| Formula | Symmetry | System | Method | Remark | Result |
|---|---|---|---|---|---|
| the aqueous reaction H2O + In(OH)2(NH2)(H2O) → NH3 + In(OH)3(H2O) | - | undissociated molecules at 1 mol/L in pure water, no explicit solvent | LC-ωPBE-D3(BJ)/SMD//B3LYP-D4 | checked against only a few measurements | change in Gibbs energy on reaction at 25 °C 38.6 kJ/mol |
| tetragonal (P42/nmc) ZrO2 with Gd on 6.25% of the cation sites and compensating vacancies on 1.56% of the O sites | - | clamped to the polar phase's (001) plane at +1% biaxial strain, in its own lowest orientation, one quasi-random Zr30Gd2O63 cell | r2SCAN+rVV10 | - | effective coordination number around Gd 7.6; mean Gd bond length 2.356 Å; effective coordination number around Zr 6.2; mean Zr bond length 2.146 Å; effective coordination number around O 3.2; mean O bond length 2.156 Å |
| HfO2 in the polar orthorhombic Pca2_1 structure with La replacing 12.5% and Ge replacing 6.25% of the cations, charge-balanced by vacancies on 3.12% of the O sites | - | stress-free, one quasi-random Hf26La4Ge2O62 cell | r2SCAN+rVV10 | the polar phase is strongly distorted; the cell is held, and may deform if free | average low-frequency dielectric constant at constant strain 24.5; static dielectric constant along the long a axis at fixed strain 19.4; ε_22^S (static) 26.0; static dielectric constant along the polar c axis at fixed strain 28.0 |
| tetragonal SrTiO3(001) (clean, TiO2-terminated) | - | etch step *OH + *OH → *O + H2O(g) (H2O forming from OH and a neighbouring OH; once the site has reacted with 2 HBr), 1.21 nm² cell | RPBE//r2SCAN+rVV10 | not checked against measurements; the initial surface may have a lower form | ΔE to the separated products 1.02 eV; reaction energy excluding product desorption 0.61 eV |
| Ca2Cu2Ga | Immm | r2SCAN structure, axes a < b < c | LAK | - | Sharvin conductance per unit area through the (111) plane 0.539 ×10¹⁵ S/m² |
| the aqueous cleavage of the Sn-O bond of Sn(OH)3-OGa(OH)2(H2O) (a cluster model of an oxide of In, Ga, Zn or Sn, such as IGZO or ITO) by HF | - | 3 further explicit waters, etchant at 1 mol/L, a path on which the metal first binds the new group | r2SCAN-D4/SMD//B3LYP-D4 | this method missed its lab check; includes the metal's uptake of water; the metal may hold too few waters; forms with a further bridge, which can be much lower, were left out | relative Gibbs energy of the pre-reactive complex (25 °C, separated reactants as zero) -75.8 kJ/mol; activation free energy from the separated reactants to the first transition state (Sn–F bond formation) at 25 °C -33.6 kJ/mol; Gibbs free energy change from the separated reactants to the bond-intact intermediate bearing a new non-water ligand on the metal center at 25 °C -101.5 kJ/mol; Gibbs energy at 25 °C of the second transition state, where the tin–oxygen bond breaks, referenced to infinitely separated reactants -49.6 kJ/mol; ΔG of the product complex vs. separated reactants (25 °C) -91.5 kJ/mol |
| gas-phase reaction AlHI2 → AlI + HI | - | - | ωB97M(2)//PBE0-D3(BJ) | the same calculation in ωB97M-V missed its lab check | Δ_rH(298 K) 195.9 kJ/mol |
| the reaction H2O* → OH* + H* on Ir(211) | - | - | r2SCAN+rVV10//rev-vdW-DF2 | not checked against measurements | surface reaction energy ΔE, each adsorbate in its own cell -0.84 eV |